Calculated properties

a layer of InP 1.4 micrometers thick with 1.5 × 10¹⁶ dopants per cubic centimeter was studied in golden-rule ionisation rates on PBE orbitals with energies matched to HSE06, where its electron ionization threshold energy equals 3.56 eV.
a layer of Al2GaInP4 1.4 micrometers thick with 3 × 10¹⁶ dopants per cubic centimeter was studied in golden-rule ionisation rates on PBE orbitals with energies matched to HSE06, where its electron ionization threshold energy equals 3.58 eV.
a 1.42-micrometre layer of AlGaAsP containing 1 × 10¹⁵ dopant atoms per cubic centimetre was studied in golden-rule ionisation rates on PBE orbitals with energies matched to HSE06, where its electron ionization threshold energy equals 3.58 eV.